Simulation summary

Co(0001) coating on ilmenite-type MgTiO3(0001) by r²SCAN+rVV10 (remark: this method failed a lab check: a work of adhesion's change between two substrates) -> ideal work of separation (W_sep) 0.850 J m⁻², adhesion work (no more than twice the surface energy of the metal) 0.850 J m⁻², Young contact angle θ_Y 132 deg
orthorhombic TiW (Cmmm, no. 65) by r2SCAN meta-GGA -> B_0 199 GPa
Fm-3m Pt(100) on Cmcm NaAlF4(010) by r²SCAN+rVV10 -> shortest interatomic distance across the interface 2.85 angstrom, interface dipole (ID) 0.874 eV
Ta(110)–1L WS2 interface by r²SCAN+rVV10 with HSE06 band edges (remark: this method failed a lab check: a barrier's change between two contacts, against spectra) -> n-type SBH 0.828 eV, p-type SBH 1.24 eV
I-43d Sc4C3(110) on F-43m InP(110) by r²SCAN+rVV10 with HSE06 band edges -> VBM of Sc4C3 relative to InP 1.76 eV, CBM of Sc4C3 relative to InP 1.35 eV
TiN(100) (Fm-3m) with a PdHg(111) (P4/mmm) overlayer by r²SCAN+rVV10 -> separation work 1.67 J m⁻², shortest interatomic distance across the interface 2.13 angstrom, ΔΦ (PdHg relative to TiN) 1.88 eV
Ar(100) (Fm-3m) with a SnO(001) (P4/nmm) overlayer by r²SCAN+rVV10 -> separation work 0.141 J m⁻², shortest interatomic distance across the interface 4.40 angstrom, interface dipole (ID) 0.135 eV
Im-3m Ta(110) on I-42d CuInS2(101) by r²SCAN+rVV10 (remark: this method failed a lab check: work of separation) -> separation work 3.19 J m⁻²
Pr2O2S(0001) (P-3m1) with a Cu3Ge(001) (Pmmn) overlayer, fit 3 by r²SCAN+rVV10 -> shortest interatomic distance across the interface 1.93 angstrom, interface dipole (ID) 1.14 eV
Pb(111) on Mo2C(101) (ζ-Fe2N structure) by r²SCAN+rVV10 -> ideal work of separation (W_sep) 2.09 J m⁻², adhesion work (no more than twice the surface energy of the metal) 0.931 J m⁻², Young contact angle θ_Y 0 deg, interface spacing 2.00 angstrom
InP(111)A (F-43m) with a Cr2O3(0001) (R-3c) overlayer, fit 2 by r²SCAN+rVV10 with HSE06 band edges -> VBM of Cr2O3 relative to InP -2.20 eV, CBM of Cr2O3 relative to InP 0.966 eV
BN(0001) (P63/mmc) with a Co2FeGa(111) (Fm-3m) overlayer by r²SCAN+rVV10 (remark: this method failed a lab check: work of separation) -> separation work 0.586 J m⁻²